Simulation summary

three-step thermal ALD of Mo on the Mo(110) surface with sequential MoOF4, NH3 and H2 exposures, doses: 10 Pa for 2 s then 100 Pa for 10 s then 100 Pa for 10 s, with 5 s purges / a mean-field microkinetic model on optB88-vdW//rev-vdW-DF2 (worse than guessing on published processes) (remark: this model missed its lab check; saturation is unsure, as dense layers rebuild the surface; self-limited growth, with solid MoN favoured) / net Mo GPC at 300 °C: 0.48 atoms/nm²